DFT results

Task: estimate the r2SCAN meta-GGA result for orthorhombic La₄PtSeS₂ (Imma).
Answer: volume 27 Å³/atom

Q: What does HSE06 hybrid DFT give for InGa2AlP4 (P1)?
A: The calculated widest gap near the Fermi level is 2.026 eV and the calculated gap between filled and empty levels is 2.026 eV.

Task: estimate the HISS result for the (110) facet of chalcopyrite lithium aluminum telluride (6.7 Å slab).
Answer: calculated band gap 2.9 eV

Q: What does HSE06 hybrid DFT give for the (101) facet of tetragonal V₃Mo₂Rh (P4/mmm) (5.7 Å slab)?
A: The work function is 3.7 eV.

Q: What does DFT (PBEsol) give for Nb5C2 (C2/c)?
A: The volume is 14 Å³/atom.

Q: What does r2SCAN meta-GGA give for In-site Pb in rhombohedral InGaAl₂O₆ (R3m) (substituted fraction x = 1/4)?
A: The substitution energy is 3.5 eV.

Q: What does HSE06 hybrid DFT give for the (100) surface of YRhAu2 (I-4m2) (12.5 Å film) (remark: doubtful: it includes the strain energy of another functional's geometry)?
A: The surface energy is 1.3 J/m2.

In the lab, undoped InGaZnO4 (R-3m) shows a band gap of 3.5 eV (single crystal).
Task: estimate the HSE06 hybrid DFT result for Ag substituting for In in InGaZnO4 (R3m) (1 in 4).
Answer: calculated widest gap near the Fermi level 1.750 eV, calculated gap between filled and empty levels 1.750 eV, net spin moment of the cell 2 μB and largest spin moment on one atom 0.813 μB

Q: What does HSE06 hybrid DFT give for a (100) thin film of TlCu₃Se₂ (approximately 14 Å thick, with S on the outermost Se sites)?
A: The electron affinity is 3.4 eV.

Q: What does HISS give for a two-dimensional crystal of monoclinic FeTa₂S₆ (C2/m) (thickness of 2 layers)?
A: The largest spin moment on one atom is 2.210 μB.

Q: What does WC give for rhombohedral Mg₂Rh₃Ge₂ (R3̄m) (remark: doubtful: it includes the strain energy of another functional's geometry)?
A: The formation energy is -0.5 eV/atom.

Task: estimate the rVV10 result for a two-dimensional crystal of monoclinic FeCoTe₄ (P2/m) (layer count 1) (remark: doubtful).
Answer: spin polarisation near the Fermi level -39.05 %

Task: estimate the r2SCAN meta-GGA result for the (001) surface of Ca4Mg (P-421c) (7.7 Å film).
Answer: density of states within about 0.2 eV of the Fermi level 1.041 states/eV per atom

Q: What does vdW-DF-C09 give for K3N (P63/mcm)?
A: The density of states within about 0.4 eV of the Fermi level is 0.765 states/eV per atom.

Q: What does WC give for Cl substituting for Te (site 2 of 2) in LaY2In3Te6 (C2/m) (1 in 18) (remark: doubtful: it includes the strain energy of another functional's geometry)?
A: The substitution energy is -0.6 eV.

Task: estimate the r2SCAN meta-GGA result for the (110) facet of tetragonal Ti₅Ru₄Ga (P4/mmm) (6.5 Å slab).
Answer: density of states within about 0.2 eV of the Fermi level 0.834 states/eV per atom

Q: What does HSE06 hybrid DFT give for the (101) surface of Sc5Ru4Pt (P4/mmm) (6.2 Å film)?
A: The density of states within about 0.2 eV of the Fermi level is 0.347 states/eV per atom.

Task: estimate the HSE06 hybrid DFT result for a neutral missing vanadium atom in trigonal BaV₂F₆ (P3̄1m) (relative to the pure elements, supercell of 27 atoms) (remark: not the ground state; doubtful: it includes the strain energy of another functional's geometry).
Answer: formation energy 2.8 eV

Task: estimate the PET-OMat-S+D3(BJ) (machine-learned potential) result for a sheet of InSbSe (Cm) (1 layer).
Answer: cleavage energy 0.3 J/m2

Q: What does r2SCAN meta-GGA give for orthorhombic ordered Sn₀.₀₆₂₅Si₀.₄₃₇₅Ge₀.₅ (Pmm2)?
A: The lattice constant a is 3.970 Å, the lattice constant b is 7.947 Å and the lattice constant c is 11.22 Å.

Task: estimate the r2SCAN meta-GGA result for a neutral missing Ag atom in monoclinic Ag₂PdO₂ (C2/m) (relative to the pure elements, supercell of 35 atoms).
Answer: formation energy 1.0 eV

Task: estimate the optB86b-vdW result for the (100) surface of SnSeTe (C2/m) (11.6 Å film) (remark: doubtful: the cell's symmetry or starting geometry may have kept it from a lower structure).
Answer: density of states within about 0.2 eV of the Fermi level 0.445 states/eV per atom

Q: What does AM05 give for monoclinic CdHgZn₆Te₈ (Cm) (remark: doubtful: it includes the strain energy of another functional's geometry)?
A: The formation energy is -0.2 eV/atom.

Task: estimate the r2SCAN meta-GGA result for the (101̄0) facet of trigonal Co₂Ni₂Cu (P3̄m1) (8.5 Å slab).
Answer: work function 4.3 eV

Experimentally, undoped TiO2 (rutile, P42/mnm) has a band gap of 3.0 eV (bulk).
Task: estimate the HSE06 hybrid DFT result for Ti-site Y in rutile (titania) (substituted fraction x = 1/8) (remark: doubtful: a missing or small moment may come from starting with too little spin, or none).
Answer: calculated widest gap near the Fermi level 3.431 eV and calculated gap between filled and empty levels 0.000 eV

Q: What does HSE06 hybrid DFT give for the (100) facet of tetragonal Ca₂Mg₅Y (I4/mmm) (5.3 Å slab)?
A: The calculated band gap is 0.0 eV.

Q: What does MS0 give for a neutral missing Cl atom in tetragonal Rb₂ZrClBr₅ (I4mm) (supercell size: 36 atoms) (remark: doubtful)?
A: The net spin moment of the cell is 0.500 μB and the largest spin moment on one atom is 0.488 μB.

Q: What does BEEF-vdW give for a (010) thin film of LuNi (film thickness ~8 Å)?
A: The density of states within about 0.2 eV of the Fermi level is 0.711 states/eV per atom.

Q: What does optB88-vdW give for the (110) facet of cubic HfAuCuIn (F4̄3m) (6.9 Å slab) (remark: doubtful: it includes the strain energy of another functional's geometry)?
A: The surface energy is 1.3 J/m2.

Task: estimate the B1WC result for a neutral Ge vacancy (site 4 of 7) in SnGe7SeTe7 (P1) (32-atom cell) (remark: doubtful).
Answer: calculated widest gap near the Fermi level 0.355 eV and calculated gap between filled and empty levels 0.000 eV

Q: What does HSEsol give for a (110) thin film of Y₅RuCu₄ (film thickness ~7 Å)?
A: The density of states within about 0.2 eV of the Fermi level is 0.609 states/eV per atom.

Task: estimate the DFT-LDA result for Ag-site Hg in tetragonal AgCu₂SbSe₄ (I4̄2m) (substituted fraction x = 1/4).
Answer: density of states within about 0.4 eV of the Fermi level 0.338 states/eV per atom